Computed values

SiBrCl2(a) → SiBrCl(a) + Cl(a) on the Si-terminated (110) face of Mo3Si; harmonic transition-state theory on optB88-vdW//rev-vdW-DF2 (remark: the same calculation in rev-vdW-DF2 missed its lab check on barriers); log10 of the forward rate constant in s⁻¹ (200 °C) 9.3; log10 of the forward rate constant in s⁻¹ (300 °C) 9.9; log10 of the forward rate constant in s⁻¹ (400 °C) 10.4; log10 of the backward rate constant in s⁻¹ (300 °C, per site at unit coverages) 11.1
H2(ads) + Cl(ads) → HCl(ads) + H(ads) on Al/Co-terminated CoAl(110); harmonic transition-state theory on optB88-vdW//rev-vdW-DF2 (remark: the same calculation in rev-vdW-DF2 missed its lab check on barriers; only an estimate, as no saddle converged); log10 of the forward rate constant in s⁻¹ (200 °C, per site at unit coverages) -3.9; log10 of the forward rate constant in s⁻¹ (300 °C, per site at unit coverages) -1.5; log10 of the forward rate constant in s⁻¹ (400 °C, per site at unit coverages) 0.2; log10 of the backward rate constant in s⁻¹ (300 °C, per site at unit coverages) 5.5
the reaction Mo(NH)(PF3)* → MoN(PF3)* + H* on Mo/N-terminated β-Mo2N(001); harmonic transition-state theory on rev-vdW-DF2 (remark: this method missed its lab check on barriers; the barrier may be far too high, as the path may not begin at the reactant's lowest pose); log10 of the forward rate constant in s⁻¹ (200 °C) 0.1; log10 of the forward rate constant in s⁻¹ (300 °C) 2.5; log10 of the forward rate constant in s⁻¹ (400 °C) 4.2; log10 of the backward rate constant in s⁻¹ (300 °C, per site at unit coverages) 2.6
SiO_ads → O_ads + Si_ads on NiAl(110), Al/Ni-terminated; harmonic transition-state theory on rev-vdW-DF2 (remark: this method missed its lab check on barriers); log10 of the forward rate constant in s⁻¹ (200 °C) 6.8; log10 of the forward rate constant in s⁻¹ (300 °C) 7.8; log10 of the forward rate constant in s⁻¹ (400 °C) 8.5; log10 of the backward rate constant in s⁻¹ (300 °C, per site at unit coverages) 9.8; log10 of the reaction probability per collision from the gas (300 °C) 0.0
the reaction C2H2* + O* → CHC* + OH* on Ru(10-15); harmonic transition-state theory on r²SCAN+rVV10//rev-vdW-DF2 (remark: the same calculation in rev-vdW-DF2 missed its lab check on barriers); log10 of the forward rate constant in s⁻¹ (200 °C, per site at unit coverages) -3.5; log10 of the forward rate constant in s⁻¹ (300 °C, per site at unit coverages) -0.6; log10 of the forward rate constant in s⁻¹ (400 °C, per site at unit coverages) 1.4; log10 of the backward rate constant in s⁻¹ (300 °C, per site at unit coverages) -2.0
the reaction Ir(hfac)* + O* → Ir(CF3C(O)CC(CF3)O)* + OH* on Ir(111), hfac: hexafluoroacetylacetonate; harmonic transition-state theory on optB88-vdW//rev-vdW-DF2 (remark: the same calculation in rev-vdW-DF2 missed its lab check on barriers; the barrier may be too low, as DFT didn't follow the whole path); log10 of the forward rate constant in s⁻¹ (200 °C, per site at unit coverages) -6.2; log10 of the forward rate constant in s⁻¹ (300 °C, per site at unit coverages) -2.9; log10 of the forward rate constant in s⁻¹ (400 °C, per site at unit coverages) -0.6; log10 of the backward rate constant in s⁻¹ (300 °C, per site at unit coverages) 0.9
CH3CHCH2* → CH3CCH2* + H* step on the Al-terminated γ-TiAl(110) slab; harmonic transition-state theory on RPBE//rev-vdW-DF2; log10 of the forward rate constant in s⁻¹ (200 °C) 1.1; log10 of the forward rate constant in s⁻¹ (300 °C) 2.7; log10 of the forward rate constant in s⁻¹ (400 °C) 3.9; log10 of the backward rate constant in s⁻¹ (300 °C, per site at unit coverages) 5.4; log10 of the reaction probability per collision from the gas (300 °C) -14.1
the reaction AlHCl2* → AlHCl* + Cl* on Al/Sc-terminated Al3Sc(111); harmonic transition-state theory on optB88-vdW//rev-vdW-DF2 (remark: the same calculation in rev-vdW-DF2 missed its lab check on barriers); log10 of the forward rate constant in s⁻¹ (200 °C) 11.7; log10 of the forward rate constant in s⁻¹ (300 °C) 11.8; log10 of the forward rate constant in s⁻¹ (400 °C) 11.9; log10 of the backward rate constant in s⁻¹ (300 °C, per site at unit coverages) 9.1; log10 of the reaction probability per collision from the gas (300 °C) 0.0
the reaction Ti(CH2)* → Ti* + CH2* on N/Ti-terminated TiN(100); harmonic transition-state theory on rev-vdW-DF2 (remark: this method missed its lab check on barriers); log10 of the forward rate constant in s⁻¹ (200 °C) -8.3; log10 of the forward rate constant in s⁻¹ (300 °C) -4.8; log10 of the forward rate constant in s⁻¹ (400 °C) -2.5; log10 of the backward rate constant in s⁻¹ (300 °C, per site at unit coverages) 10.6
surface reaction NO* → N* + O* on the Si-terminated MnP-type RhSi(011) surface (axes b < a < c); harmonic transition-state theory on optB88-vdW//rev-vdW-DF2 (remark: the same calculation in rev-vdW-DF2 missed its lab check on barriers); log10 of the forward rate constant in s⁻¹ (200 °C) 9.7; log10 of the forward rate constant in s⁻¹ (300 °C) 10.3; log10 of the forward rate constant in s⁻¹ (400 °C) 10.8; log10 of the backward rate constant in s⁻¹ (300 °C, per site at unit coverages) -0.5
NiSi(111), Ni/Si-terminated: cyclo[C(CH2CH3)(SiH2)CHCHCHCH]* → cyclo[C(CH2CH3)(SiH)CHCHCHCH]* + H*; harmonic transition-state theory on rev-vdW-DF2 (remark: this method missed its lab check on barriers; the surface itself rearranges; a lower path, on which other bonds change too, may exist; the barrier may be too low, as DFT didn't follow the whole path); log10 of the forward rate constant in s⁻¹ (200 °C) 10.7; log10 of the forward rate constant in s⁻¹ (300 °C) 11.1; log10 of the forward rate constant in s⁻¹ (400 °C) 11.4; log10 of the backward rate constant in s⁻¹ (300 °C, per site at unit coverages) 4.8
I scission step SiI2OC(CH3)(CHC(CH3)(O))* → SiIOC(CH3)(CHC(CH3)(O))* + I* on the Si termination of NiSi2(111); harmonic transition-state theory on RPBE//rev-vdW-DF2; log10 of the forward rate constant in s⁻¹ (200 °C) 6.4; log10 of the forward rate constant in s⁻¹ (300 °C) 7.5; log10 of the forward rate constant in s⁻¹ (400 °C) 8.3; log10 of the backward rate constant in s⁻¹ (300 °C, per site at unit coverages) 5.0
the reaction (Cp)* → CHCHCHCHCH* on W(110); harmonic transition-state theory on optB88-vdW//rev-vdW-DF2 (remark: the same calculation in rev-vdW-DF2 missed its lab check on barriers); log10 of the forward rate constant in s⁻¹ (200 °C) 8.0; log10 of the forward rate constant in s⁻¹ (300 °C) 8.9; log10 of the forward rate constant in s⁻¹ (400 °C) 9.5; log10 of the backward rate constant in s⁻¹ (300 °C) 2.5
splitting of surface-bound CH3N into surface-bound CH2N and one hydrogen adatom on the silicon/titanium-terminated (131) face of C54 TiSi2 (a-axis shortest, c-axis longest); harmonic transition-state theory on RPBE//rev-vdW-DF2; log10 of the forward rate constant in s⁻¹ (200 °C) 3.7; log10 of the forward rate constant in s⁻¹ (300 °C) 5.2; log10 of the forward rate constant in s⁻¹ (400 °C) 6.3; log10 of the backward rate constant in s⁻¹ (300 °C, per site at unit coverages) 9.3
reaction Mo(CH2CHCH2)Cp(CO)* → Mo(CH2CHCH2)(CO)* + (Cp)* on Mo(321); harmonic transition-state theory on r²SCAN+rVV10//rev-vdW-DF2 (remark: the same calculation in rev-vdW-DF2 missed its lab check on barriers; the saddle is mainly another motion than the bond's breaking); log10 of the forward rate constant in s⁻¹ (200 °C) 10.7; log10 of the forward rate constant in s⁻¹ (300 °C) 11.1; log10 of the forward rate constant in s⁻¹ (400 °C) 11.3; log10 of the backward rate constant in s⁻¹ (300 °C, per site at unit coverages) 4.3
NH* + O* → OH* + N* step on the Si-terminated (111) facet of CoSi2; harmonic transition-state theory on r²SCAN+rVV10//rev-vdW-DF2 (remark: the same calculation in rev-vdW-DF2 missed its lab check on barriers); log10 of the forward rate constant in s⁻¹ (200 °C, per site at unit coverages) 6.6; log10 of the forward rate constant in s⁻¹ (300 °C, per site at unit coverages) 7.7; log10 of the forward rate constant in s⁻¹ (400 °C, per site at unit coverages) 8.5
CCHCH2O* dissociation to CCHCHO* + H* at the (0001) surface of cobalt; harmonic transition-state theory on RPBE//rev-vdW-DF2; log10 of the forward rate constant in s⁻¹ (200 °C) 5.3; log10 of the forward rate constant in s⁻¹ (300 °C) 6.7; log10 of the forward rate constant in s⁻¹ (400 °C) 7.7; log10 of the backward rate constant in s⁻¹ (300 °C, per site at unit coverages) 2.2
dissociation of adsorbed acac into adsorbed CH3C(O)CHC(CH2)O and H on Cu(111), acac: acetylacetonate; harmonic transition-state theory on r²SCAN+rVV10//rev-vdW-DF2 (remark: the same calculation in rev-vdW-DF2 missed its lab check on barriers); log10 of the forward rate constant in s⁻¹ (200 °C) 2.4; log10 of the forward rate constant in s⁻¹ (300 °C) 4.0; log10 of the forward rate constant in s⁻¹ (400 °C) 5.2; log10 of the backward rate constant in s⁻¹ (300 °C, per site at unit coverages) 6.0
reaction Ir(cyclo[C(CHCH3)CHCHCHCH])(cod)* → Ir(cod)* + cyclo[C(CHCH3)CHCHCHCH]* on Si-terminated IrSi(011) (axes b < a < c), cod: 1,5-cyclooctadiene; harmonic transition-state theory on rev-vdW-DF2 (remark: this method missed its lab check on barriers; no saddle was found on the path); log10 of the forward rate constant in s⁻¹ (200 °C) 10.4; log10 of the forward rate constant in s⁻¹ (300 °C) 11.0; log10 of the forward rate constant in s⁻¹ (400 °C) 11.5; log10 of the backward rate constant in s⁻¹ (300 °C, per site at unit coverages) 1.5
the reaction Rh(chd)* + O* → Rh(cyclo[CH2CHCHCHCHCH])* + OH* on Rh(211), chd: 1,3-cyclohexadiene; harmonic transition-state theory on RPBE//rev-vdW-DF2; log10 of the forward rate constant in s⁻¹ (200 °C, per site at unit coverages) 2.8; log10 of the forward rate constant in s⁻¹ (300 °C, per site at unit coverages) 4.7; log10 of the forward rate constant in s⁻¹ (400 °C, per site at unit coverages) 6.0; log10 of the backward rate constant in s⁻¹ (300 °C, per site at unit coverages) 1.0
reaction chain-C6* → 2 CCC* on Al-terminated θ-CuAl2(001), chain-C6: a chain of bare carbon atoms; harmonic transition-state theory on rev-vdW-DF2 (remark: this method missed its lab check on barriers; a much lower path may exist); log10 of the forward rate constant in s⁻¹ (200 °C) -4.5; log10 of the forward rate constant in s⁻¹ (300 °C) -1.6; log10 of the forward rate constant in s⁻¹ (400 °C) 0.5
step in which adsorbed Al(C2H5)3Cl and adsorbed RuCl(CO)3 react to give adsorbed Al(C2H5)2Cl and adsorbed Ru(C2H5)Cl(CO)3 on Al-terminated RuAl(100); harmonic transition-state theory on RPBE//rev-vdW-DF2 (remark: a pose with a barely broken bond is lower; the barrier may be too low, as DFT didn't follow the whole path; the barrier may be far too high, as the path may not begin at the reactant's lowest pose; an earlier saddle may be higher); log10 of the forward rate constant in s⁻¹ (200 °C, per site at unit coverages) -11.9; log10 of the forward rate constant in s⁻¹ (300 °C, per site at unit coverages) -7.4; log10 of the forward rate constant in s⁻¹ (400 °C, per site at unit coverages) -4.3
reaction (EtCp)* → cyclo[C(CHCH3)CHCHCHCH]* + H* on Ni-terminated δ-Ni2Si(100) (axes b < a < c); harmonic transition-state theory on optB88-vdW//rev-vdW-DF2 (remark: the same calculation in rev-vdW-DF2 missed its lab check on barriers); log10 of the forward rate constant in s⁻¹ (200 °C) 7.2; log10 of the forward rate constant in s⁻¹ (300 °C) 8.1; log10 of the forward rate constant in s⁻¹ (400 °C) 8.9; log10 of the backward rate constant in s⁻¹ (300 °C, per site at unit coverages) 7.3
elementary step CH2C(C)CH* + * → CH2CC* + CH* on tetragonal MoSi2(112) with Si termination; harmonic transition-state theory on r²SCAN+rVV10//rev-vdW-DF2 (remark: the same calculation in rev-vdW-DF2 missed its lab check on barriers; the surface itself rearranges); log10 of the forward rate constant in s⁻¹ (200 °C) -9.0; log10 of the forward rate constant in s⁻¹ (300 °C) -5.0; log10 of the forward rate constant in s⁻¹ (400 °C) -2.2; log10 of the backward rate constant in s⁻¹ (300 °C, per site at unit coverages) -1.8
iodine transfer from adsorbed SiCl2I to the Si-terminated TiSi(210) surface (b < c < a setting) to form adsorbed SiCl2; harmonic transition-state theory on rev-vdW-DF2 (remark: this method missed its lab check on barriers); log10 of the forward rate constant in s⁻¹ (200 °C) 11.9; log10 of the forward rate constant in s⁻¹ (300 °C) 12.0; log10 of the forward rate constant in s⁻¹ (400 °C) 12.1; log10 of the backward rate constant in s⁻¹ (300 °C, per site at unit coverages) 11.2
elementary step Ta(CH3O)2(NH)(ad) → Ta(CH3O)(NH)(ad) + CH3O(ad) on ε-TaN(10-11) terminated by N atoms; harmonic transition-state theory on RPBE//rev-vdW-DF2 (remark: an earlier saddle may be higher); log10 of the forward rate constant in s⁻¹ (200 °C) 0.6; log10 of the forward rate constant in s⁻¹ (300 °C) 2.9; log10 of the forward rate constant in s⁻¹ (400 °C) 4.4; log10 of the backward rate constant in s⁻¹ (300 °C, per site at unit coverages) 2.7
CH2CC(a) → CH2C(a) + C(a), Al3Ti(110), Al termination; harmonic transition-state theory on r²SCAN+rVV10//rev-vdW-DF2 (remark: the same calculation in rev-vdW-DF2 missed its lab check on barriers; the saddle has no imaginary mode on a rigid slab); log10 of the forward rate constant in s⁻¹ (200 °C) 1.0; log10 of the forward rate constant in s⁻¹ (300 °C) 3.1; log10 of the forward rate constant in s⁻¹ (400 °C) 4.5; log10 of the backward rate constant in s⁻¹ (300 °C, per site at unit coverages) 7.7